isolated neutral Cu–Cs diatomic system, lowest electronic state found, relative to the separate atoms by scalar-relativistic PBE0 (remark: not checked against measurements; the basis may hold a barely bound electron too tightly) => interaction energy (0.4 Å apart) 4514.5 eV
isolated neutral Ca–Fe diatomic system, lowest electronic state found, relative to the separate atoms by scalar-relativistic Hartree-Fock (remark: not checked against measurements) => interaction energy (1.1 Å apart) 47.50 eV, interaction energy (1.2 Å apart) 32.52 eV, interaction energy (1.3 Å apart) 23.03 eV, interaction energy (1.4 Å apart) 17.05 eV, interaction energy (1.5 Å apart) 12.96 eV, interaction energy (1.6 Å apart) 9.886 eV
isolated neutral Ne–Cl diatomic system, lowest electronic state found, relative to the separate atoms by scalar-relativistic r²SCAN (remark: not checked against measurements) => interaction energy (0.9 Å apart) 56.87 eV, interaction energy (1 Å apart) 36.80 eV, interaction energy (1.1 Å apart) 24.90 eV, interaction energy (1.2 Å apart) 17.48 eV, interaction energy (1.3 Å apart) 12.49 eV, interaction energy (1.4 Å apart) 8.878 eV
isolated neutral Ne–Tl diatomic system, lowest electronic state found, relative to the separate atoms by scalar-relativistic ωB97M-V (remark: not checked against measurements; lacks spin-orbit coupling, which matters here) => interaction energy (2.6 Å apart) 0.152 eV, interaction energy (2.8 Å apart) 0.056 eV, interaction energy (3 Å apart) 0.013 eV
isolated neutral In–Sn diatomic system, lowest electronic state found, relative to the separate atoms by scalar-relativistic ωB97M-V (remark: not checked against measurements) => interaction energy (1.4 Å apart) 49.09 eV, interaction energy (1.5 Å apart) 32.04 eV, interaction energy (1.6 Å apart) 20.92 eV, interaction energy (1.8 Å apart) 8.634 eV, interaction energy (2 Å apart) 3.069 eV, interaction energy (2.2 Å apart) 0.372 eV
an isolated pair of neutral Li and Ag atoms, lowest electronic state found, relative to the separate atoms by scalar-relativistic Hartree-Fock (remark: not checked against measurements) => interaction energy (0.8 Å apart) 71.15 eV, interaction energy (0.9 Å apart) 45.53 eV, interaction energy (1 Å apart) 29.15 eV, interaction energy (1.1 Å apart) 18.84 eV, interaction energy (1.2 Å apart) 12.40 eV, interaction energy (1.3 Å apart) 8.294 eV
an isolated pair of neutral Al and Tc atoms, lowest electronic state found, relative to the separate atoms by scalar-relativistic CCSD(T) (remark: not checked against measurements) => interaction energy (2.2 Å apart) -1.272 eV
an isolated pair of neutral O and Xe atoms, lowest electronic state found, relative to the separate atoms by scalar-relativistic r²SCAN (remark: not checked against measurements) => interaction energy (1.1 Å apart) 43.30 eV, interaction energy (1.2 Å apart) 25.22 eV, interaction energy (1.3 Å apart) 14.31 eV, interaction energy (1.4 Å apart) 7.851 eV, interaction energy (1.5 Å apart) 4.111 eV, interaction energy (1.6 Å apart) 2.029 eV
isolated neutral Sc–Tl diatomic system, lowest electronic state found, relative to the separate atoms by scalar-relativistic LDA (remark: not checked against measurements; lacks spin-orbit coupling, which matters here) => interaction energy (1.6 Å apart) 16.15 eV, interaction energy (1.8 Å apart) 6.627 eV, interaction energy (2 Å apart) 2.112 eV, interaction energy (2.2 Å apart) -0.119 eV, interaction energy (2.4 Å apart) -1.293 eV, interaction energy (2.6 Å apart) -1.796 eV
isolated neutral H–Ta diatomic system, lowest electronic state found, relative to the separate atoms by scalar-relativistic CCSD(T) (remark: not checked against measurements; lacks spin-orbit coupling, which matters here) => interaction energy (0.45 Å apart) 173.0 eV, interaction energy (0.5 Å apart) 127.6 eV, interaction energy (0.6 Å apart) 71.40 eV, interaction energy (0.7 Å apart) 41.40 eV, interaction energy (0.8 Å apart) 24.46 eV, interaction energy (0.9 Å apart) 14.36 eV
isolated neutral Mg–Ti diatomic system, lowest electronic state found, relative to the separate atoms by scalar-relativistic CCSD(T) (remark: not checked against measurements) => interaction energy (1 Å apart) 68.94 eV, interaction energy (1.1 Å apart) 45.60 eV, interaction energy (1.2 Å apart) 30.51 eV, interaction energy (1.3 Å apart) 20.96 eV, interaction energy (1.4 Å apart) 14.68 eV, interaction energy (1.5 Å apart) 10.55 eV
isolated neutral He–Ir diatomic system, lowest electronic state found, relative to the separate atoms by scalar-relativistic LDA (remark: not checked against measurements; lacks spin-orbit coupling, which matters here) => interaction energy (2 Å apart) 0.044 eV, interaction energy (2.2 Å apart) -0.006 eV, interaction energy (2.4 Å apart) -0.020 eV, interaction energy (2.6 Å apart) -0.029 eV, interaction energy (2.8 Å apart) -0.031 eV
isolated neutral C–V diatomic system, lowest electronic state found, relative to the separate atoms by scalar-relativistic Hartree-Fock (remark: not checked against measurements) => interaction energy (0.8 Å apart) 59.71 eV, interaction energy (0.9 Å apart) 33.63 eV, interaction energy (1 Å apart) 19.52 eV, interaction energy (1.1 Å apart) 11.23 eV, interaction energy (1.2 Å apart) 6.595 eV, interaction energy (1.3 Å apart) 4.035 eV
isolated neutral Zn–Hg diatomic system, lowest electronic state found, relative to the separate atoms by scalar-relativistic PBE0 (remark: not checked against measurements) => interaction energy (0.8 Å apart) 503.8 eV, interaction energy (0.9 Å apart) 312.0 eV, interaction energy (1 Å apart) 198.6 eV, interaction energy (1.1 Å apart) 128.2 eV, interaction energy (1.2 Å apart) 82.58 eV, interaction energy (1.3 Å apart) 53.59 eV
an isolated pair of neutral In and La atoms, lowest electronic state found, relative to the separate atoms by scalar-relativistic MP2 (remark: not checked against measurements) => interaction energy (1 Å apart) 299.3 eV, interaction energy (1.1 Å apart) 194.0 eV, interaction energy (1.2 Å apart) 129.5 eV, interaction energy (1.3 Å apart) 88.61 eV, interaction energy (1.4 Å apart) 61.47 eV, interaction energy (1.5 Å apart) 42.77 eV
isolated neutral Ag–Tl diatomic system, lowest electronic state found, relative to the separate atoms by scalar-relativistic Hartree-Fock (remark: not checked against measurements) => interaction energy (0.9 Å apart) 506.3 eV, interaction energy (1 Å apart) 325.3 eV, interaction energy (1.1 Å apart) 212.2 eV
isolated neutral He–W diatomic system, lowest electronic state found, relative to the separate atoms by scalar-relativistic PBE0 (remark: not checked against measurements; lacks spin-orbit coupling, which matters here) => interaction energy (0.6 Å apart) 142.5 eV, interaction energy (0.7 Å apart) 84.69 eV, interaction energy (0.8 Å apart) 52.39 eV, interaction energy (0.9 Å apart) 33.23 eV, interaction energy (1 Å apart) 21.15 eV, interaction energy (1.1 Å apart) 13.42 eV
an isolated pair of neutral Se and Rh atoms, lowest electronic state found, relative to the separate atoms by scalar-relativistic Hartree-Fock (remark: not checked against measurements) => interaction energy (0.3 Å apart) 9471.1 eV, interaction energy (0.35 Å apart) 6325.3 eV, interaction energy (0.4 Å apart) 4439.8 eV, interaction energy (0.45 Å apart) 3202.0 eV, interaction energy (0.5 Å apart) 2275.7 eV, interaction energy (0.6 Å apart) 1225.0 eV
isolated neutral N–Pt diatomic system, lowest electronic state found, relative to the separate atoms by scalar-relativistic ωB97M-V (remark: not checked against measurements) => interaction energy (0.5 Å apart) 832.6 eV, interaction energy (0.6 Å apart) 457.4 eV, interaction energy (0.7 Å apart) 252.8 eV
isolated neutral Ca–Cr diatomic system, lowest electronic state found, relative to the separate atoms by scalar-relativistic Hartree-Fock (remark: not checked against measurements) => interaction energy (0.2 Å apart) 9166.7 eV, interaction energy (0.25 Å apart) 5737.1 eV, interaction energy (0.3 Å apart) 3751.2 eV, interaction energy (0.35 Å apart) 2523.9 eV, interaction energy (0.4 Å apart) 1755.6 eV, interaction energy (0.45 Å apart) 1266.4 eV
isolated neutral B–Pb diatomic system, lowest electronic state found, relative to the separate atoms by scalar-relativistic LDA (remark: not checked against measurements; lacks spin-orbit coupling, which matters here) => interaction energy (1.4 Å apart) 7.332 eV, interaction energy (1.5 Å apart) 3.476 eV, interaction energy (1.6 Å apart) 0.926 eV, interaction energy (1.8 Å apart) -1.723 eV, interaction energy (2 Å apart) -3.020 eV
isolated neutral Sr–Os diatomic system, lowest electronic state found, relative to the separate atoms by scalar-relativistic Hartree-Fock (remark: not checked against measurements; lacks spin-orbit coupling, which matters here) => interaction energy (1.8 Å apart) 7.839 eV, interaction energy (2 Å apart) 4.339 eV, interaction energy (2.2 Å apart) 2.416 eV
isolated neutral Al–K diatomic system, lowest electronic state found, relative to the separate atoms by scalar-relativistic Hartree-Fock (remark: not checked against measurements) => interaction energy (0.9 Å apart) 116.3 eV, interaction energy (1 Å apart) 82.71 eV, interaction energy (1.1 Å apart) 57.20 eV, interaction energy (1.2 Å apart) 39.38 eV, interaction energy (1.3 Å apart) 27.36 eV, interaction energy (1.4 Å apart) 19.34 eV
isolated system of two neutral nitrogen atoms, lowest electronic state found, relative to the separate atoms by scalar-relativistic CCSD(T) (remark: not checked against measurements) => interaction energy (0.7 Å apart) 24.65 eV, interaction energy (0.8 Å apart) 4.742 eV, interaction energy (0.9 Å apart) -4.713 eV, interaction energy (1 Å apart) -8.578 eV
isolated neutral Co–Br diatomic system, lowest electronic state found, relative to the separate atoms by scalar-relativistic LDA (remark: not checked against measurements) => interaction energy (2 Å apart) -4.080 eV
isolated neutral Ne–P diatomic system, lowest electronic state found, relative to the separate atoms by scalar-relativistic Hartree-Fock (remark: not checked against measurements) => interaction energy (0.1 Å apart) 11167.8 eV, interaction energy (0.125 Å apart) 7845.9 eV, interaction energy (0.15 Å apart) 5800.3 eV, interaction energy (0.2 Å apart) 3453.6 eV, interaction energy (0.25 Å apart) 2184.1 eV, interaction energy (0.3 Å apart) 1445.6 eV
an isolated pair of neutral V and Pt atoms, lowest electronic state found, relative to the separate atoms by scalar-relativistic ωB97M-V (remark: not checked against measurements) => interaction energy (0.7 Å apart) 707.9 eV, interaction energy (0.8 Å apart) 404.4 eV, interaction energy (0.9 Å apart) 238.2 eV
isolated neutral Mo–Hg diatomic system, lowest electronic state found, relative to the separate atoms by scalar-relativistic PBE0 (remark: not checked against measurements) => interaction energy (1.5 Å apart) 35.42 eV, interaction energy (1.6 Å apart) 24.51 eV, interaction energy (1.8 Å apart) 11.56 eV, interaction energy (2 Å apart) 5.095 eV, interaction energy (2.2 Å apart) 2.031 eV, interaction energy (2.4 Å apart) 0.623 eV
isolated neutral Li–Hf diatomic system, lowest electronic state found, relative to the separate atoms by scalar-relativistic MP2 (remark: not checked against measurements) => interaction energy (0.4 Å apart) 677.3 eV, interaction energy (0.45 Å apart) 485.3 eV, interaction energy (0.5 Å apart) 354.1 eV, interaction energy (0.6 Å apart) 199.4 eV
isolated neutral O–Rb diatomic system, lowest electronic state found, relative to the separate atoms by scalar-relativistic MP2 (remark: not checked against measurements) => interaction energy (0.45 Å apart) 848.4 eV, interaction energy (0.5 Å apart) 630.8 eV, interaction energy (0.6 Å apart) 368.4 eV, interaction energy (0.7 Å apart) 219.1 eV, interaction energy (0.8 Å apart) 128.5 eV, interaction energy (0.9 Å apart) 74.91 eV
isolated neutral Se–Sn diatomic system, lowest electronic state found, relative to the separate atoms by scalar-relativistic PBE0 (remark: not checked against measurements) => interaction energy (0.7 Å apart) 833.9 eV, interaction energy (0.8 Å apart) 509.6 eV, interaction energy (0.9 Å apart) 310.5 eV, interaction energy (1 Å apart) 192.0 eV, interaction energy (1.1 Å apart) 121.4 eV, interaction energy (1.2 Å apart) 78.11 eV
isolated neutral P–Hf diatomic system, lowest electronic state found, relative to the separate atoms by scalar-relativistic MP2 (remark: not checked against measurements; lacks spin-orbit coupling, which matters here; less sure, as one determinant describes the pair poorly) => interaction energy (1.2 Å apart) 47.95 eV, interaction energy (1.3 Å apart) 30.87 eV